Simulation summary

crystal & symmetry & functional & remark & result \\
\hline
Bi$_{3}$SnO$_{7}$ & C222$_{1}$, no. 20 & r2SCAN & - & magnetic moment per atom 0.00 μB per atom \\
Sr3MnSnO7 & I4mm & r²SCAN+U & - & band gap pressure coefficient 29.0 meV/GPa; theoretical derivative of the band gap with respect to ln V -4.19 eV; theoretical direct-gap volume deformation potential a$_{V}$ -4.19 eV; slope of ln(magnetic moment) vs. ln(volume) 0.47; bulk modulus of elasticity 144 GPa \\
Nb$_{2}$VAuN & P4/mmm, no. 123 & r2SCAN & - & N 2p PDOS per atom integrated over occupied states 4.1; band center ε_2p − E$_{F}$ of occupied N states -6.14 eV \\
C$_{13}$H$_{14}$N$_{4}$O$_{5}$ & P$\bar{1}$, no. 2 & r²SCAN+rVV10 & - & theoretical direct gap E$_{g}$^dir 2.21 eV \\
KTaCl$_{2}$F$_{4}$ & P4$_{2}$/mcm, no. 132 & r2SCAN & - & cohesive energy including spin-orbit coupling 4.72 eV atom⁻¹ \\
MgZnS2 & Pmn21 & r2SCAN & - & shear modulus G 26.4 GPa; elastic modulus 70.0 GPa; negative ratio of transverse to axial strain 0.33; density 3.03 g/cc; bulk modulus of elasticity 68.0 GPa; A^U 0.10 \\
Mg$_{2}$Pd$_{5}$GeSi$_{2}$ & P4/mbm, no. 127 & r2SCAN & - & product of resistivity and electron mean free path along the least favourable axis 18.7 ×10⁻¹⁶ Ω m² \\
La$_{3}$PdGa$_{10}$ & Pmmm, no. 47 & r2SCAN & - & ε″ (interband, 0.5 eV) 39; ε″ (interband, 0.75 eV) 37; ε″ (interband, 1 eV) 37; ε″ (interband, 1.25 eV) 33; ε″ (interband, 1.5 eV) 27; ε″ (interband, 2 eV) 22 \\
Ca$_{6}$InGa$_{2}$ & Immm, no. 71 & r2SCAN & - & shortest Ga–Ga distance 2.55 Å; d$_{NN}$(Ca–Ga) 3.08 Å; d$_{NN}$(In–Ga) 3.25 Å; d$_{NN}$(Ca–In) 3.36 Å \\
CaPdPtGa$_{5}$ & Imm2, no. 44 & r2SCAN & metallic, and in good metals electrons carry most of the heat & ratio of bulk to shear moduli (K/G) 2.53; longitudinal wave speed c$_{L}$ 4.16 km s⁻¹; shear wave velocity 2.12 km s⁻¹; average sound velocity 2.37 km s⁻¹; θ$_{D}$ 269 K; minimum lattice contribution to the thermal conductivity 0.68 W/(m K) \\
Fr$_{2}$VTeSe$_{2}$ & C2/m, no. 12 & r²SCAN+rVV10 & - & magnetic moment per atom 0.00 μB per atom \\
Sc$_{2}$MgRh$_{2}$ & Immm, no. 71 & r2SCAN & - & Sc 3d PDOS per atom integrated over occupied states 1.8; band center ε_3d − E$_{F}$ of occupied Sc states -2.16 eV; Rh 4d PDOS per atom integrated over occupied states 8.6; band center ε_4d − E$_{F}$ of occupied Rh states -2.53 eV \\
C$_{18}$H$_{15}$ClN$_{2}$O$_{2}$ & P$\bar{1}$, no. 2 & r²SCAN+rVV10 & - & ΔH$_{f}$ -0.14 eV atom⁻¹ \\
FePtAl$_{2}$ & Fm$\bar{3}$m, no. 225 & r2SCAN & - & Fe 3d contribution to N(E$_{F}$) in states per eV per Fe atom 0.78; Pt 5d contribution to N(E$_{F}$) in states per eV per Pt atom 0.11; Al 3p contribution to N(E$_{F}$) in states per eV per Al atom 0.13 \\
MoNiPd & Imm2, no. 44 & r2SCAN & - & ΔH$_{f}$ -0.02 eV atom⁻¹ \\
MnP$_{5}$O$_{15}$ & P2$_{1}$/m, no. 11 & r²SCAN+U+rVV10 & - & d$_{NN}$(P–O) 1.45 Å; d$_{NN}$(Mn–O) 1.85 Å \\
C$_{4}$N$_{4}$S$_{3}$ & Pbcn, no. 60 & r²SCAN+rVV10 shifted to the HSE06 gap & - & direct-transition absorption onset at α = 1 × 10⁴ cm⁻¹ 3.64 eV; theoretical E$_{onset}$ − E$_{g}$ 0.05 eV; direct-transition absorption onset at α = 10 × 10⁴ cm⁻¹ 3.66 eV; optical absorption coefficient for vertical transitions at a wavelength of 589 nm 0.00 per μm; ideal PCE at 0.5 μm absorber thickness (direct transitions only) 0.7 % \\
Zr$_{2}$TaAg & Pmmm, no. 47 & r2SCAN & - & theoretical band gap in the presence of spin-orbit coupling 0.00 eV \\
MgNi$_{2}$O$_{4}$ & Pbcm, no. 57 & r²SCAN+U & - & density of states at the Fermi energy 0.014 per eV per atom \\
AgTiTeO$_{6}$ & C2/c, no. 15 & r2SCAN & - & bulk modulus B$_{0}$ 95 GPa \\
CoRh$_{2}$Ir$_{9}$ & P4/mmm, no. 123 & r2SCAN & - & free-carrier plasma frequency 5.09 eV; rms band velocity at the Fermi level 3.77 ×10⁵ m/s; ρ·λ 7.96 ×10⁻¹⁶ Ω m²; smallest intraband plasma frequency 4.48 eV; maximum Drude plasma frequency 5.37 eV; resistivity–mean free path product along the best axis 7.35 ×10⁻¹⁶ Ω m² \\
Rb2CaSe2 & Ibam & r²SCAN+rVV10 & - & electron effective mass m$_{n}$* (density of states) 0.33 mₑ; N$_{C}$ (300 K) 4.8e+18 cm^-3; E$_{CB2}$ − E$_{CB1}$ 1.36 eV; m$_{h}$ 1.7 mₑ; effective hole mass for density of states calculations 2.1 mₑ; VB effective density of states at 300 K 7.7e+19 cm^-3 \\
Sr$_{2}$Ag$_{12}$Al$_{5}$ & R$\bar{3}$m, no. 166 & r2SCAN & - & ΔH$_{f}$ -0.18 eV atom⁻¹ \\
ordered Ba$_{2.5}$Sr$_{0.5}$Ga$_{2}$ & C2/m, no. 12 & r2SCAN & - & atomic volume 43.2 Å³ per atom \\